Simulation summary

Task: estimate the DFT (PBEsol) result for Sn₅Pb₂Si₃ (space group Imm2) (+0.5% biaxial strain in the (001) plane).
Answer: volume 31 Å³/atom

Task: estimate the LAK result for Pt5Au (space group Cmmm) (remark: doubtful: it includes the strain energy of another functional's geometry).
Answer: enthalpy of formation 0.1 eV atom⁻¹

Q: What does DFT (r2SCAN) give for Sr₂SiTeSe₃ (space group P2₁/m)?
A: The Sr-site bond length averaged over the 11 nearest neighbours is 3.514 Å.

Task: estimate the vdW-DF2 result for AlB₂ (aluminum diboride) (space group P6/mmm).
Answer: density of states within about 0.2 eV of the Fermi energy 0.133 states/eV per atom

Task: estimate the DD-r2SCANH result for LiTiRhGe (space group F-43m) (on the lattice of LiHfRhGe).
Answer: computed Eg (direct) 1.952 eV

Q: What does hybrid DFT (HSE06) give for Cd3HgS4 (space group R-3m)?
A: The computed Eg (direct) is 0.515 eV.

Task: estimate the hybrid DFT (HSE06) result for Mg₂SbP₃ (space group Cmc2₁).
Answer: volume 25 Å³/atom

Task: estimate the PET-MAD-S 1.6 (machine-learned potential) result for TaRuCu₃Pt (space group Cm) (Cm order with 42% unlike pairs).
Answer: enthalpy of formation -0.1 eV atom⁻¹

Q: What does MACE-MPA-0 (machine-learned potential) give for MoFe₄Au (space group F4̄3m) (+2% biaxial strain in the (001) plane)?
A: The elastic strain energy is 8.969 meV atom⁻¹ and the direction-averaged in-plane stress σip (positive for tension) is 5.433 GPa.

Q: What does DFT (r2SCAN) give for LaScRu2O6 (space group R3)?
A: The enthalpy of formation is -2.3 eV atom⁻¹.

Q: What does DFT (r2SCAN) give for Pd₂CuIn (space group P4/mmm) (-2% biaxial strain in the (110) plane)?
A: The volume is 15 Å³/atom.

Q: What does hybrid DFT (HSE06) give for Ga₂S₂Te (space group I4₁md)?
A: The computed VBM–CBM gap is 3.1 eV.

Q: What does HISS give for AuAl (space group P2₁/m)?
A: The density of states within about 0.2 eV of the Fermi energy is 0.179 states/eV per atom.

Q: What does DFT (r2SCAN) give for YGe₂ (space group I4/mmm)?
A: The enthalpy of formation is -0.4 eV atom⁻¹.

Task: estimate the DFT (PBEsol) result for MnCu5P (space group P4/mmm).
Answer: total magnetic moment per atom 0.6 μ_B/atom

Q: What does PET-MAD-S 1.6 (machine-learned potential) give for Cu₃AsTe₄ (space group I4̄2m)?
A: The incompressibility is 53 GPa.